Simulation summary

Q: What does LAK give for Pb3Hf2TiO9 (space group P4/mmm)?
A: The computed band gap is 2.29 eV.

Task: estimate the HSE06@PBE result for Ga2AlP3 (space group P3m1) ((0001) biaxial strain, ε = +2%).
Answer: computed band gap 2.12 eV

Task: estimate the HSE06 result for Ge2Sc2S2Te3 (space group Cm) (at 1.5 GPa).
Answer: computed band gap 1.13 eV

Q: What does HSEsol give for rutile (TiO2) (uniaxially strained by +2.4% along [001])?
A: The computed band gap is 3.22 eV.
Experimentally, unstrained TiO2 (rutile, P42/mnm) has a band gap of 3.0 eV (bulk).

Q: What does PBE0@PBE give for LiNbO3-type LiTaO3 (uniaxially strained by -0.5% along [11-20])?
A: The computed band gap is 6.32 eV.
Measurements on unstrained LiTaO3 (R3c) find a band gap of 4.7 eV.

Task: estimate the rVV10 result for WMo2VSe8 (space group P-6m2) ((0001) biaxial strain, ε = +1.5%).
Answer: computed band gap 0.00 eV

Task: estimate the r2SCAN result for BaSrZr2S6 (space group P-6m2) (at 2 GPa) (remark: doubtful: so small a gap may close between the k-points).
Answer: computed band gap 0.03 eV

Task: estimate the PBE result for WMn2Sn (space group Fm-3m).
Answer: computed band gap 0.00 eV

Task: estimate the r2SCAN result for TlAl7 (space group R-3m).
Answer: computed band gap 0.00 eV

Q: What does HSE06@PBE give for AlB5N6 (space group Amm2)?
A: The computed band gap is 3.90 eV.

Task: estimate the LDA result for Ca2Mg2OF6 (space group Pmmn) ((001) biaxial strain, ε = +2%).
Answer: computed band gap 4.36 eV

Q: What does PBEsol+U give for ordered MgS0.5Se0.5 (space group P3m1)?
A: The computed band gap is 2.52 eV.